DFT results

At the scalar-relativistic MP2 level, a neutral He atom interacting with a neutral Co atom in vacuum (lowest state found, E(AB) − E(A) − E(B)) (remark: not checked against measurements) shows an interaction energy (0.6 Å apart) of 67.08 eV, an interaction energy (0.7 Å apart) of 39.36 eV, an interaction energy (0.8 Å apart) of 23.34 eV, an interaction energy (0.9 Å apart) of 14.18 eV, an interaction energy (1 Å apart) of 8.591 eV and an interaction energy (1.1 Å apart) of 5.202 eV.

At the HISS level, a vacancy on the N sublattice in beta-Si3N4 in P6_3/m (N site, CN = 3 (Si), d_avg = 1.74 Å, M = 1 μB (q = 0), 0 μB (q = -1), metastable at q = 0) (remark: such values missed their lab check) shows a relaxation energy (charge 0, from the geometry of charge -1) of 1.09 eV, a Huang Rhys factor (charge 0, from the geometry of charge -1) of 20, an effective phonon energy (charge 0, along the 0/-1 configuration coordinate) of 49 meV, a relaxation energy (charge -1, from the geometry of charge 0) of 1.10 eV, a Huang Rhys factor (charge -1, from the geometry of charge 0) of 18 and an effective phonon energy (charge -1, along the 0/-1 configuration coordinate) of 55 meV.

At the hybrid DFT (HSE06) level, H_i near the a-Al2O3/a-InGa3Zn2O8 interface (2.6 Å deep in the amorphous Al2O3 measured from interface #1, number of bonds: 1 to O for charge +1 e, 1 to Al for charge -1 e) (remark: one site in one model) shows a net spin moment (charge state -1) of 0.00 μB, a length of the H atom's shortest bond, to Al (charge state -1) of 1.609 Å and an intrinsic atomic orbital (IAO) charge of the H atom (charge state -1) of -0.27 e.

At the r²SCAN+rVV10 level, a free-standing (100) slab of polar orthorhombic (Pca21) ZrO2 with 6 cation layers (bulk P along [001], NH3 surface density of 1 per 26 Å² on each of the two faces) (remark: not checked against measurements) shows a change from the bulk in the spacing between cation layers 1 and 2 (counted from the surface, mean of both faces) of 0.1 %, a change from the bulk in the spacing between cation layers 2 and 3 (counted from the surface, mean of both faces) of 0.4 % and a change from the bulk in the spacing between cation layers 3 and 4 (counted from the surface, mean of both faces) of 0.3 %.

According to rev-vdW-DF2, Mo(110) with adsorbed CH3CHCH (remark: some starts fell apart, so it may be short-lived) has a net Bader charge on the adsorbate of -0.98 e, a work function change on adsorption (one adsorbate per 1.12 nm²) of -0.39 eV and a highest harmonic wavenumber of the adsorbate of 3012 cm-1.

According to one-shot HSE06 on r²SCAN+rVV10 orbitals and geometries, a free-standing (100) film of 5 cation layers cut from rutile (P42/mnm) TiO2 (bare) (remark: not checked against measurements) has a surface energy (mean of both faces) of 0.8 J/m².

According to unimolecular rate theory on ωB97M(2)//PBE0-D3(BJ), gaseous CH3NCO (N2 bath gas at 100 Pa, reactant at 10 Pa) (remark: the same calculation in ωB97M-V missed its lab check on main-group rates; faster routes may be missing; the fastest channel needs a change of spin, so may be far slower) has a log10 of an upper bound on the total one-step unimolecular decomposition rate in s⁻¹ (100 °C) of -26.9, a log10 of an upper bound on the total one-step unimolecular decomposition rate in s⁻¹ (200 °C) of -18.0, a log10 of an upper bound on the total one-step unimolecular decomposition rate in s⁻¹ (300 °C) of -12.3, a log10 of an upper bound on the total one-step unimolecular decomposition rate in s⁻¹ (400 °C) of -8.4 and a temperature at which an upper bound on the total one-step unimolecular decomposition rate reaches 0.01 s⁻¹ of 685 °C.

According to PBE0-D3(BJ), gaseous SnMe2Cl2 has a dipole moment of 3.83 D, a HOMO energy of -8.33 eV, a calculated HOMO-LUMO gap of 7.32 eV, a zero-point energy of 196.0 kJ/mol, a standard entropy at 298 K of 399 J/(mol K) and a harmonic wavenumber of the strongest infrared band of 364 cm-1.

At the RPBE level, a (103) twin boundary in NiSi with the MnP structure (remark: not checked against measurements; a lower structure may exist) shows a grain boundary energy of 0.674 J/m².

According to B2GP-PLYP-D3(BJ)//ωB97X-D3(BJ), the gas-phase dissociative ionization e⁻ + SnMe(SiH3) → Sn(SiH3)⁺ + CH3 + 2 e⁻ (remark: not checked against measurements) has a thermochemical threshold energy at 0 K of 9.33 eV.

According to ωB97X-D3(BJ), the product complex of the gas-phase reaction Al(CH3)3 + Si(OH)3(Si(OH)3) → Al(Si(OH)3)(CH3)2 + Si(OH)3(CH3) (singlet; second reactant: a molecular model of an oxygen vacancy, which is an Si-Si bond; surface modeled: silica) has a Si-C distance (bond that the reaction forms) of 1.84 Å and a Si-C Mayer bond order (bond that the reaction forms) of 1.21.

According to r²SCAN+rVV10//rev-vdW-DF2, adsorbed TiCl4 on N/Ti-terminated TiN(100) (remark: the same calculation in rev-vdW-DF2 missed its lab check) has an adsorption energy (negative if bound) of -4.39 eV and a formation energy (against Ti(s), HCl(g) and H2(g)) of -9.43 eV.

At the DFT (PBEsol) level, a 5-atom Ag cluster on bare distorted cubic TaN(100) (unreacted adsorbed state) (remark: the same calculation in r2SCAN+rVV10 missed its lab check; a larger cell may hold a lower, longer shape; a soft, vacancy-free slab, unlike the real crystal) shows an energy of the heaped or upright form less the flat-lying form of 0.33 eV.

According to rev-vdW-DF2, Ru(OH)F4(ads) → RuOF4(ads) + H(ads) on the Ru(0001) surface has a O-H distance in the transition state (breaking bond) of 1.44 Å, a magnitude of the transition state's imaginary frequency (rigid slab) of 1137 cm-1, a net Bader charge on the adsorbate in the transition state of -1.53 e and a zero-point correction to the forward barrier of -0.21 eV.

According to PBE0-D3(BJ), the gas-phase reaction Zr(NEt2)4 → ZrH(NEt2)3 + EtN=CHMe has a magnitude of the transition state's imaginary frequency of 101 cm-1, a C-H distance in the transition state (breaking bond) of 2.002 Å, a Zr-N distance in the transition state (breaking bond) of 2.481 Å and a Zr-H distance in the transition state (forming bond) of 1.952 Å.

According to hybrid DFT (HSE06), Ag at the Si position in α-quartz SiO2 in P3_221 (charge -2, spin 1/2, about C2 symmetry, nucleus: O with 1 Si at 1.55 Å and 1 Ag at 2.19 Å, 2.19 Å from the atom with the most spin, mean of 2 alike) has a principal ¹⁷O hyperfine value (smallest in size) of -26.9 MHz, a principal ¹⁷O hyperfine value (middle in size) of -27.0 MHz, a principal ¹⁷O hyperfine value (largest in size) of -66.1 MHz and a core-polarization part of the isotropic ¹⁷O hyperfine coupling of 10.3 MHz.

According to DFT (r2SCAN), an O vacancy holding one H in amorphous In-Sn oxide (In:Sn = 9:1) (charge 0, with H bonded to In at 1.79 Å, and 2.59 Å from the nearest O) (remark: a learned potential made the glass) has a Bader charge of H of -0.43 e.

At the r²SCAN+rVV10 level, single Ca adatom on a free-standing pristine InSe monolayer (remark: not checked against measurements; may not be converged; a trap on the path costs more to leave) shows a barrier to pass through the sheet from where it lands of 0.65 eV.

According to r²SCAN + T-matrix and Boltzmann transport, Ni at the Ga position in beta-Ga2O3 (octahedral Ga site, charge -1, 2 unpaired electrons, no free-carrier scattering, averaged over directions) (remark: this method missed its lab check on dopants that give free carriers; the defect's scattering is probably a little low; leaves out scattering by the defect's spin or reorientation) has a threshold defect concentration (lowering the lattice thermal conductivity at 300 K by 10%) of 4e+20 cm⁻³.

According to harmonic transition-state theory on rev-vdW-DF2, the reaction Al(CH3CH(CH3)O)* → Al* + CH3CH(CH3)O* on Al-terminated γ-TiAl(110) (remark: this method missed its lab check on barriers; the saddle has no imaginary mode on a rigid slab) has a log10 of the forward rate constant in s⁻¹ (200 °C) of 4.3, a log10 of the forward rate constant in s⁻¹ (300 °C) of 5.6, a log10 of the forward rate constant in s⁻¹ (400 °C) of 6.6 and a log10 of the backward rate constant in s⁻¹ (300 °C, per site at unit coverages) of 9.4.

At the hybrid DFT (HSE06) level, oxygen vacancy with incorporated nitrogen near the interface between amorphous Al2O3 and the amorphous InGaZnO4 beneath it (z = 1.5 Å into amorphous InGaZnO4, with z = 0 at interface 1) (remark: one site in one model) shows a net spin moment (charge state 0) of 1 μB, a length of the N atom's shortest bond, to Ga (charge state 0) of 1.926 Å, an intrinsic atomic orbital (IAO) charge of the N atom (charge state 0) of -0.66 e and a largest Hirshfeld spin of one atom, on N (charge state 0) of 0.78 μB.

According to DFT (r2SCAN), the 96 O atoms in non-crystalline InGaZnO4 formed by cooling at 3 kelvin per picosecond (pristine structure from quench run 4) (remark: not checked against measurements; a learned potential made the glass) has a mean initial-state O 1s binding-energy shift (of the 4 bonded to 1 In, 2 Ga and 1 Zn, relative to the mean of all) of 0.17 eV, a mean initial-state O 1s binding-energy shift (of the 8 bonded to 1 In, 1 Ga and 1 Zn, relative to the mean of all) of -0.34 eV, a mean initial-state O 1s binding-energy shift (of the 3 bonded to 1 In, 1 Ga and 2 Zn, relative to the mean of all) of 0.29 eV and a mean initial-state O 1s binding-energy shift (of the 4 bonded to 1 In and 3 Zn, relative to the mean of all) of 0.17 eV.

At the hybrid DFT (HSE06) level, a native Hf interstitial in monoclinic HfO2 (charge +3, spin 1/2, about C1 symmetry, nucleus: O with 3 Hf at 2.00 to 2.08 Å, 3.98 Å from the atom with the most spin) shows an isotropic ¹⁷O hyperfine coupling a of -1.04 MHz, an axial ¹⁷O hyperfine coupling b (A∥ = a + 2b) of -2.73 MHz, a quadrupole coupling eQVzz/h of ¹⁷O of -1.29 MHz, a field-gradient asymmetry η of 0.04, a net spin on the atom (in its Voronoi cell) of 0.019 electrons and a net p spin on the atom (in its PAW sphere) of 0.009 electrons.

According to PBEsol on r²SCAN geometries, the γ-line for a rigid shift of 1/2[1-11] on the (110) plane of RuTi in Pm-3m (remark: not checked against measurements) has a unstable stacking fault energy (relaxed only along the normal) of 1821 mJ/m² and a fault energy after the whole slip (relaxed only along the normal) of 1288 mJ/m².

According to hybrid DFT (HSE06), monoclinic ZrO2 (P21/c) alloyed with Ba and W at 6.25% and 6.25% of the metal sites, respectively (fully relaxed Zr28Ba2W2O64 supercell, one special quasi-random structure) (remark: not checked against measurements) has a calculated band gap (counting any defect levels) of 4.3 eV.

At the ωB97M-V//ωB97X-D3(BJ) level, the gas-phase dissociation GeCl3(OSiH3)⁻ → GeCl3⁻ + SiH3O (remark: not checked against measurements) shows a dissociation energy at 0 K of 2.21 eV.

At the LC-ωPBE-D3(BJ)/SMD//B3LYP-D4 level, the aqueous cleavage of the Si-N bond of Si(OH)2-NH in the ring Si(OH)2NH(SiH2NH)3 (a cluster model of silicon nitride) by HF (3 further explicit waters, etchant at 1 mol/L, associative path) (remark: this method missed its lab check) shows a Gibbs energy of the reactant complex relative to the separated reactants (25 °C) of 27.0 kJ/mol, a Gibbs energy of the first transition state relative to the separated reactants (Si-F forms, 25 °C) of 46.1 kJ/mol, a Gibbs energy of the first intermediate relative to the separated reactants (adduct, 25 °C) of 3.6 kJ/mol, a Gibbs energy of the second intermediate relative to the separated reactants (adduct, 25 °C) of 2.9 kJ/mol, a Gibbs energy of the second transition state relative to the separated reactants (Si-N breaks, 25 °C) of 13.9 kJ/mol and a Gibbs energy of the product complex relative to the separated reactants (25 °C) of -28.0 kJ/mol.

At the PBE0-D3(BJ) level, the gas-phase reaction W(OiPr)6 + NH3 → W(NH2)(OiPr)5 + iPrOH (remark: not checked against measurements; the barrier from the reactants' complex may be much higher) shows an activation enthalpy at 298 K (one step, from separated reactants) of 114.1 kJ/mol and an activation entropy at 298 K and 1 bar (one step, from separated reactants) of -165 J/(mol K).

At the HSE06 (relaxed in HSE06) level, oxygen vacancy in amorphous In–Ga–Zn–O (In:Ga:Zn = 4:1:1) (Δμ = 0 relative to ½O2, EF = CBM, sample 2 with 174 atoms) (remark: a learned potential made the glass; not checked against measurements) shows a formation energy at the most stable site (charge 0) of 2.35 eV.

According to BEEF-vdW on rescaled rev-vdW-DF2 geometries, C in-diffusion at Al/Ni-terminated NiAl(110) (carbon at 1.4 atoms per nm², moving from its lowest energy minimum at depths up to 2.15 Å to its lowest at depths of 2.15 to 4.3 Å) (remark: not checked against measurements; a whole plane shifted sideways, so it may depend on the slab's size) has an overall barrier (without zero-point energy) of 0.89 eV.

According to LAK, KAg2 in P6_3/mmc (r2SCAN lattice parameters and atomic positions) has a ballistic conductance per area (across the (0001) plane) of 0.301 ×10¹⁵ S/m², a ballistic conductance per area (across the (10-10) plane) of 0.347 ×10¹⁵ S/m², a ballistic conductance per area (across the (11-20) plane) of 0.358 ×10¹⁵ S/m² and a ballistic conductance per area (across the (10-11) plane) of 0.383 ×10¹⁵ S/m².

At the DD-PBE0 level, F_i defect in amorphous Ga-Zn oxide, cation ratio Ga:Zn = 1:5 (fluoride site in the -1 state, F–cation distances 1.89 Å (Ga) and 2.01 Å (Zn), EF at the CB edge, ref. ½F2) (remark: a learned potential made the glass; not checked against measurements; one site in one model) shows a formation energy (charge -1) of -4.10 eV.